DFT results

Within DFT-PBE, tetragonal LaFe2P2 in No. 139 (-1.6% biaxial strain parallel to (001)) (remark: doubtful) is found to have an E(ε) − E(0) of 6.264 meV atom⁻¹.

Within DFT-PBE, tetragonal Li3PS4 in No. 121 (+1.5% biaxial strain parallel to (110)) is found to have an E(ε) − E(0) of 1.324 meV atom⁻¹ and an average of the two in-plane principal stresses (tension taken as positive) of 0.748 GPa.

orthorhombic SrPbZr2O6 in No. 25 (-0.8% biaxial strain parallel to (010)) was studied in MACE-MPA-0 (machine-learned potential), where its E(ε) − E(0) equals 1.496 meV atom⁻¹ and its average of the two in-plane principal stresses (tension taken as positive) equals -2.032 GPa.

Within SCAN, gray antimony (Sb) (+2% biaxial (0001) strain at constant perpendicular cell length) is found to have an E(ε) − E(0) of 9.781 meV atom⁻¹ and an average of the two in-plane principal stresses (tension taken as positive) of 2.518 GPa.

Within GFN1-xTB (tight binding), trigonal Sn5Ge3Si4 in No. 156 (uniaxial strain ∥ [1-100]: -4.5%, transverse dimensions constant) is found to have an E(ε) − E(0) of 14.62 meV atom⁻¹ and an axial stress under uniaxial loading (tensile positive) of -3.819 GPa.

Within DFT-PBEsol, tetragonal NbO2 in No. 88 (-0.75% biaxial strain parallel to (001)) is found to have an E(ε) − E(0) of 1.544 meV atom⁻¹ and an average of the two in-plane principal stresses (tension taken as positive) of -2.562 GPa.

GaAl2Sb3 in P3m1 (+0.8% biaxial strain in the (10-10) plane) was studied in r2SCAN+D3(BJ)-ATM+SOC, where its E(ε) − E(0) equals 1.326 meV atom⁻¹ and its average of the two in-plane principal stresses (tension taken as positive) equals 0.912 GPa.

Within DFT-PBEsol, orthorhombic Sn2GeSiO8 in No. 65 (+2.4% strain applied along the [001] axis) is found to have an E(ε) − E(0) of 6.087 meV atom⁻¹ and an axial stress under uniaxial loading (tensile positive) of 7.792 GPa.